Simulation summary

Si(100)-(2×1):H with H–Si–Si–H dimers, In atom (in CH3In; bonded to C, and to 2 Si of the surface) of reacted InMe3 (split into CH3In (on Si) and 2 × CH3 (on Si)), 0.85 nm⁻² coverage | r2SCAN ΔSCF on r2SCAN+rVV10 geometries (remark: not checked against measurements; other products may be lower) | BE(In 3d5/2) − BE(In 3d5/2, In bonded to 3 C in gaseous InMe3): -1.36 eV | initial-state part of the In 3d5/2 shift (relative to In bonded to 3 C in gaseous InMe3): 1.13 eV | final-state (screening) part of the In 3d5/2 shift (relative to In bonded to 3 C in gaseous InMe3): -2.49 eV
bare amorphous InGaZnO4, surface In atom (bonded to 4 O; 4.2 Å below the adsorbate-free surface's top heavy atom) beside reacted F2 (split into F (on Ga and Zn) and F (on Zn)), coverage 0.86 per nm² | PBEsol ΔSCF on r2SCAN+rVV10 geometries (remark: its lab check passed, but had no case like this; one small patch, and a learned potential made the glass; other products may be lower) | In 3d5/2 core-level shift with respect to the substrate line: 0.23 eV
bare InP(110), surface In atom (bonded to 3 P, and to Cl of the adsorbate; 0.3 Å below the adsorbate-free surface's top heavy atom) beside reacted HCl (split into Cl (on In) and H (on P)), coverage 0.68 per nm² | PBEsol ΔSCF on r2SCAN+rVV10 geometries (remark: its lab check passed, but had no case like this; other products may be lower) | In 3d5/2 core-level shift with respect to the substrate line: -0.30 eV
bixbyite-phase In2O3 (111) surface after fluorination (10.1 × 10¹⁴ F atoms/cm²), surface In atom (bonded to 4 F and 2 O; 1.3 Å below the surface's top heavy atom) | HSE06 ΔSCF on r2SCAN+rVV10 geometries (remark: its lab check passed, but had no case like this; one of several forms of this termination) | In 3d5/2 core-level shift with respect to the substrate line: 1.21 eV